DFT results

formula & symmetry & case & method & remark & result \\
\hline
HfZrO$_{4}$ & Pc, monoclinic & La$_{\mathrm{Hf}}$-H$_{\mathrm{i}}$ pair, polar orthorhombic phase, Hf and Zr in alternate (001) planes, charge +1, spin 1/2, about C1 symmetry, nucleus: Zr with 7 O at 2.02 to 2.30 Å, 4.01 Å from the atom with the most spin & DFT-HSE06 & a lower, rearranged state exists; the isotropic part is numerically unsure by about 3 MHz; the isotropic part lacks core polarization & smallest-magnitude principal value of the ⁹¹Zr hyperfine tensor -9.08 MHz; zirconium-91 principal hyperfine coupling (intermediate in magnitude) -9.29 MHz; zirconium-91 principal hyperfine coupling (largest in magnitude) -25.8 MHz \\
surface reaction HCOOH_ads → HCO_ads + OH_ads on Mo(321) with a Cl precoverage of 7.2 × 10¹⁴ atoms/cm² & - & periodic surface cell of 1.11 square nanometres & r2SCAN+rVV10//rev-vdW-DF2 & the same calculation in rev-vdW-DF2 missed its lab check on clean surfaces' barriers & reverse activation barrier from the separately adsorbed products 2.09 eV; difference in gas-referenced transition-state energy between the covered and clean surfaces (covered − clean) 0.93 eV \\
unsupported 3-cation-layer (111) slab cleaved from ferroelectric o-HfO$_{2}$ (Pca21) & - & c-axis polarization, substitution of 2 F for one O on both sides of the slab (4 per side, cell area 45 Å²) & PBEsol on r2SCAN+rVV10 geometries & not checked against measurements & relative energy of the parent bulk polymorph, referenced to bulk monoclinic P21/c 60.0 meV per cation \\
amorphous In-Ga oxide (In:Ga = 1:1) & - & O atom (bonded to 4 In at 2.07 to 2.21 Å), defect-free, quenched sample 7 & r2SCAN with semicore states & such values missed their lab check; a learned potential made the glass & ¹⁷O QCC (C_Q) 1.75 MHz \\
a shorted capacitor of tetragonal (P4mm) PbZr0.5Ti0.5O3 (001) between Au(001) electrodes & - & 16 cation planes thick, ending in (Zr,Ti)O2 below and PbO above, ordered alloy, fcc Au strained to fit the film, abrupt single-domain model, polarized toward the top interface, planes counted from the interface that the polarization points away from & r2SCAN+rVV10 & not checked against measurements & cation–anion polar displacement along the film normal in cation plane 1 0.31 Å; cation–anion polar displacement along the film normal in cation plane 2 0.37 Å; cation–anion polar displacement along the film normal in cation plane 3 0.32 Å; cation–anion polar displacement along the film normal in cation plane 4 0.42 Å; cation–anion polar displacement along the film normal in cation plane 5 0.32 Å; cation–anion polar displacement along the film normal in cation plane 6 0.42 Å \\
amorphous ternary oxide containing indium and zinc in a mole ratio of 5 to 1 & - & In atom (bonded to 5 O; 2.62 Å from the defect) at an O vacancy holding two H (charge +2; as one H on metal and a hydroxyl; the missing O was bonded to 3 In; nearest metals In at 1.9 Å, In at 2.2 Å, In at 2.7 Å, In at 3.1 Å and In at 3.3 Å) & HSE06 on r2SCAN geometries & such values missed their lab check, which had only other elements; a learned potential made the glass & C_Q(¹¹⁵In) 265 MHz \\
wz-GaN:Mg,Sn with 25% Mg and 25% Sn as percentages of all cation sites & - & σ = 0, Ga$_{24}$Mg$_{12}$Sn$_{12}$N$_{48}$ SQS (one configuration), homogeneous P reversal, wurtzite → h-BN-like → inverted wurtzite & r2SCAN+rVV10 & not checked against measurements & polarization switching barrier 281.0 meV per formula unit; E$_{reversed}$ − E$_{initial}$ (dopants fixed in place) 5.6 meV per formula unit; spontaneous polarization P$_{s}$ (half the switched charge along c) 121.5 μC/cm² \\
reaction Ti(N(CH3)2)Cl* → TiCl* + N(CH3)2* on N/Ti-terminated TiN(100) & - & - & r2SCAN+rVV10//rev-vdW-DF2 & this method puts whole depositions too far uphill & energy of reaction with all species adsorbed separately 1.64 eV \\